DFT results

crystal, symmetry, system, observed, functional, calculated E_gap [eV]
Sr2Hf3O8, C2/m, -, -, EV93, 4.66
Al3P2As, P-4m2, -, -, HSE12, 2.27
zinc-blende SiC, -, -, "band gap 2.39 eV (3C, 298 K)", AK13, 2.19
ZrTi2Nb6, Fmmm, -, -, HSE06, 0.00
LuTaN2O, Pmc21, -, -, r²SCAN, 1.88
AuAgIn3Sn, Pmm2, under 1.5 GPa pressure, -, GGA-PBEsol, 0.00
SnPt2S2Se4, C2/m, -, -, HSE06+D3(BJ), 0.49
BaMgAu2In2, P-3m1, -, -, HSEsol, 0.00
Sc2RuIr, Cmmm, -, -, r2SCAN+rVV10, 0.00
K2CN2, C2/m, -, -, DD-RSH-CAM, 6.57
Ca2GeAl, Cmcm, -, -, MS-B86bl, 0.00
TiCu2Sn, I4/mmm, -, -, WC, 0.00
Rb2NaGaI4, P2/m, at 2 GPa, -, HSE06, 3.63
ordered Mg0.4Cd0.6S, Imm2, -, -, HSE06, 2.75
YPdZnSi2, I-4m2, -, -, HSE06, 0.00
Sb2O5, Fdd2, -, Sb2O5 (phase not stated): band gap 3.0 eV (anodic passive film on the metal), r²SCAN, 1.75
Al2BN2P, Imm2, -, -, PBEsol+D3, 0.78
La2AgAuIn2Ga4, C2, "+1.6% (001) biaxial strain, out-of-plane dimension fixed", -, HSE06, 0.00
NaAlSnTeSe3, P1, under 2 GPa pressure, -, TASK, 2.49
Y2CuO2, I4/mmm, -, -, r2SCAN+D3(BJ), 0.00
ordered Si1.5Ge0.5C3, Cm, +1.5% isotropic strain within the (100) plane, -, LDA, 0.67
ordered Sc0.5Al0.5N, P4/mmm, under 4.5 GPa pressure, -, sX-LDA, 1.54
SnSi4Ge2C, Cm, -4.5% isotropic strain within the (001) plane, -, HISS, 0.00
CdAlSbSe, R3m, -, -, HSE06, 1.23